MoSiC$_{2}$ in P3m1, No. 156 was studied in PET-MAD-S 1.6 (machine-learned potential), where its c$_{44}$ equals 37.61 GPa, its Poisson's ratio (Hill) equals 0.333, its polycrystalline longitudinal sound velocity equals 7.816 km s⁻¹, its transverse sound velocity v$_{t}$ of the polycrystalline aggregate equals 3.915 km s⁻¹ and its Debye temperature from elastic constants equals 579.5 K.

CdAl$_{3}$ in P$\bar{6}$m2, No. 187 was studied in r2SCAN meta-GGA, where its c$_{44}$ equals 30.20 GPa, its Poisson's ratio (Hill) equals 0.342, its polycrystalline longitudinal sound velocity equals 5.007 km s⁻¹, its transverse sound velocity v$_{t}$ of the polycrystalline aggregate equals 2.455 km s⁻¹ and its Debye temperature from elastic constants equals 315.7 K.